DFT results

A Cl-on-O antisite in ErMoO4Cl (C2/m, no. 12) (8j site at (0.2, 0.31, 0.15)) was studied in r2SCAN with HSE06 band edges, where its number of unpaired electrons (q = +1) equals 0.00 and its number of unpaired electrons (q = 0) equals 1.

Within r2SCAN with HSE06 band edges, Cr replacing vanadium in SrV2O6 (C2/m, no. 12) (remark: The perfect crystal gains by a distortion that a defect or a carrier set off in another calculation, so it is probably unstable at 0 K, and these numbers are for the undistorted form) is found to have a number of unpaired electrons (q = +1) of 0.00, a number of unpaired electrons (q = 0) of 1 and a number of unpaired electrons (q = -1) of 2.

As replacing N in AlN was studied in r2SCAN with HSE06 band edges, where its number of unpaired electrons (q = +2) equals 2, its number of unpaired electrons (q = +1) equals 1 and its number of unpaired electrons (q = 0) equals 0.00.

Within r2SCAN with HSE06 band edges, Cl replacing O in Ca3TeO6 (P21/c, no. 14) (Wyckoff position 4e at (0.26, 0.73, 0.43)) is found to have a number of unpaired electrons (q = +1) of 0.00, a number of unpaired electrons (q = 0) of 1 and a number of unpaired electrons (q = -1) of 0.00.

Within r2SCAN+rVV10 with HSE06 band edges, Co replacing Ge in Ge2TeSe (Pm, no. 6) (Wyck. 1b, frac. coords. 0.46 0.5 0.47) (remark: further charges may be stable) is found to have a number of unpaired electrons (q = -1) of 2.

Interstitial O in wolframite-type ScNbO4 (P2/c) was studied in r2SCAN with HSE06 band edges, where its number of unpaired electrons (q = +2) equals 0.00, its number of unpaired electrons (q = +1) equals 1, its number of unpaired electrons (q = 0) equals 0.00 and its number of unpaired electrons (q = -2) equals 0.00.

Within r2SCAN+rVV10 with HSE06 band edges, Re replacing Ge in alpha-GeTe (R3m, no. 160) is found to have a number of unpaired electrons (q = +2) of 3, a number of unpaired electrons (q = +1) of 2, a number of unpaired electrons (q = 0) of 1 and a number of unpaired electrons (q = -1) of 0.00.

Within r2SCAN with HSE06 band edges, a Si vacancy in BaZn2Si2O7 (Cmcm, no. 63) is found to have a number of unpaired electrons (q = +2) of 0.00, a number of unpaired electrons (q = +1) of 1, a number of unpaired electrons (q = 0) of 0.00, a number of unpaired electrons (q = -1) of 1, a number of unpaired electrons (q = -2) of 0.00 and a number of unpaired electrons (q = -4) of 0.00.